r2SCAN gives Nb5W3 (P4/mmm) a bulk modulus K of 219 GPa.

DD-r2SCANH with spin-orbit coupling gives Bi2SnS4 (R-3m) an offset of the lowest direct gap above the band gap computed with DD-r²SCANH of 0.18 eV.

r2SCAN predicts that BaMg10Al2 (Fmmm) has a net spin moment of 0.0 μB per atom.

r2SCAN+U gives CaMnSnO4 (Pmc21) a net spin moment of 0.0 μB per atom.